According to vdW-DF-C09, rhombohedral lead selenide (Pb2Se3) (R-3c, No. 167) has an electronic density of states near the Fermi level (within about 0.2 eV) of 0.987 states/eV per atom.
At the PET-OMat-S (machine-learned potential) level, tetragonal lanthanum lutetium antimonide (LaLuSb2) (P4/mmm, No. 123) shows a bulk modulus K of 55 GPa.
At the WC level, tetragonal plutonium indium germanide (Pu2InGe) (P4/mmm, No. 123) (remark: not the ground state) shows a calculated band gap E_g of 0.00 eV.
According to r²SCAN+D3(BJ), orthorhombic PtNO2F6 (Cmmm, No. 65) (external pressure of 2 GPa) has an a of 6.332 Å, a lattice constant b of 6.782 Å, a c lattice constant of 5.464 Å, a density ρ of 5.025 g/cm³, an average nearest-neighbour interatomic distance of 1.669 Å and a shortest O–neighbor distance in the first coordination shell of 1.130 Å.